DFT results

monoclinic ordered In₀.₇₅Ga₀.₂₅As (Cm), point defect Pb(Ga) (site 1 of 2), site fraction 1/6
functional: DFT (LDA)
remark: doubtful
total spin moment m_s of the cell: 0.178 Bohr magnetons
largest single-site spin moment (m_max): 0.041 Bohr magnetons

InScO3 (R3m), neutral Sc vacancy, 35-atom cell
functional: DFT-PBEsol
total spin moment m_s of the cell: 2.999 Bohr magnetons
largest single-site spin moment (m_max): 0.411 Bohr magnetons

cubic LiI (Fm3̄m), point defect Se(I), site fraction 1/27
functional: AM05
total spin moment m_s of the cell: 0.998 Bohr magnetons
largest single-site spin moment (m_max): 0.287 Bohr magnetons

chalcopyrite CuGaSe₂, point defect Mo(Ga), Mo doping level: 12.5%
functional: AM05
total spin moment m_s of the cell: 1.042 Bohr magnetons
largest single-site spin moment (m_max): 0.805 Bohr magnetons

α-V₂O₅ (Pmmn), point defect H(O) (1-fold site), H doping level: 10%
functional: PBEsol+U
total spin moment m_s of the cell: 1 Bohr magnetons
largest single-site spin moment (m_max): 0.768 Bohr magnetons

Ag3AsS4 (I-42m), Bi substituting for S, 1 in 32
functional: SCAN+rVV10
total spin moment m_s of the cell: 1 Bohr magnetons
largest single-site spin moment (m_max): 0.248 Bohr magnetons

zinc-blende CdTe, point defect Nb(Cd), Nb doping level: 12.5%
functional: DFT-HSE06
total spin moment m_s of the cell: 2.933 Bohr magnetons
largest single-site spin moment (m_max): 1.927 Bohr magnetons

delafossite CuGaO2 (R-3m), Zr substituting for Cu, 25% Zr
functional: DFT-r2SCAN
remark: doubtful: the moment doesn't fit the electron count, so bands are partly filled on this k-mesh
total spin moment m_s of the cell: 1.145 Bohr magnetons
largest single-site spin moment (m_max): 0.331 Bohr magnetons

orthorhombic AgCuBiO₄ (Imma), point defect Biᵢ⁰, calculated in a cell of 28 atoms
functional: HSEsol
total spin moment m_s of the cell: 1 Bohr magnetons
largest single-site spin moment (m_max): 0.702 Bohr magnetons

orthorhombic GeGa₂O₄ (Ama2), point defect Cd(Ga), site fraction 1/12
functional: SOGGA
total spin moment m_s of the cell: 0.999 Bohr magnetons
largest single-site spin moment (m_max): 0.316 Bohr magnetons

Ti3TaCoAl5 (P4mm), neutral Ta vacancy, 40-atom cell
functional: optPBE-vdW
remark: doubtful
total spin moment m_s of the cell: 0.536 Bohr magnetons

trirutile MgBi₂O₆, point defect Co(Bi), site fraction 1/8
functional: r2SCAN+rVV10
total spin moment m_s of the cell: 2 Bohr magnetons
largest single-site spin moment (m_max): 1.237 Bohr magnetons

orthorhombic In₆NP₅ (Pmm2), point defect Nᵢ⁰, calculated in a cell of 24 atoms
functional: DFT-PBEsol
remark: doubtful: the moment doesn't fit the electron count, so bands are partly filled on this k-mesh
total spin moment m_s of the cell: 1.111 Bohr magnetons
largest single-site spin moment (m_max): 0.220 Bohr magnetons

LiMnBO3 (P-6), Pd substituting for Li, 1 in 6
functional: DFT-PBEsol
remark: not the ground state
total spin moment m_s of the cell: 29 Bohr magnetons
largest single-site spin moment (m_max): 4.160 Bohr magnetons

orthorhombic Sb₂SeTe₂ (Pnma), point defect As(Se), site fraction 1/8
functional: DFT (LDA)
remark: doubtful
total spin moment m_s of the cell: 0.484 Bohr magnetons
largest single-site spin moment (m_max): 0.099 Bohr magnetons

orthorhombic RaMg₂S₃ (Immm), point defect As(S) (6-fold site), site fraction 1/27
functional: DFT-r2SCAN
total spin moment m_s of the cell: 1 Bohr magnetons
largest single-site spin moment (m_max): 0.441 Bohr magnetons

tetragonal Ga₂AlN₃ (P4̄m2), point defect v(Ga)⁰ (site 3 of 3), calculated in a cell of 48 atoms
functional: DFT-r2SCAN
total spin moment m_s of the cell: 3 Bohr magnetons
largest single-site spin moment (m_max): 0.558 Bohr magnetons

rhombohedral Cd₂Zn₂SSe₃ (R3m), point defect As(Se) (next to 4 Zn), site fraction 1/12
functional: DFT-PBEsol
remark: doubtful: the moment doesn't fit the electron count, so bands are partly filled on this k-mesh
total spin moment m_s of the cell: 0.549 Bohr magnetons
largest single-site spin moment (m_max): 0.098 Bohr magnetons

HfS3 (P21/m), Lu substituting for Hf, 1 in 8
functional: vdW-DF-cx
remark: doubtful
total spin moment m_s of the cell: 0.167 Bohr magnetons
largest single-site spin moment (m_max): 0.020 Bohr magnetons

trigonal Pb₅SnS₃Se₃ (P3m1), point defect Sb(S) (site 1 of 3), site fraction 1/9
functional: DFT-r2SCAN
remark: doubtful
total spin moment m_s of the cell: 0.494 Bohr magnetons
largest single-site spin moment (m_max): 0.106 Bohr magnetons

tetragonal SrLa₃Zn₂ (P4/mmm), point defect Cu(Zn), site fraction 1/8
functional: DFT-PBEsol
remark: doubtful
total spin moment m_s of the cell: 0.933 Bohr magnetons

tetragonal ZnGa₂Se₄ (P4̄2m), point defect Ge(Ga), site fraction 1/8
functional: SCAN+rVV10
total spin moment m_s of the cell: 0.925 Bohr magnetons
largest single-site spin moment (m_max): 0.122 Bohr magnetons

trigonal TiTa₃Mn₈ (P3m1), point defect Zr(Ta) (next to 12 Mn, 3 Ta and 1 Ti), site fraction 1/9
functional: OFR2
remark: doubtful
total spin moment m_s of the cell: 17.45 Bohr magnetons

monoclinic LaAgGeTe₃ (P2₁/m), point defect Sb(Te) (next to 3 Ge and 2 La), site fraction 1/12
functional: mTASK
total spin moment m_s of the cell: 0.994 Bohr magnetons
largest single-site spin moment (m_max): 0.196 Bohr magnetons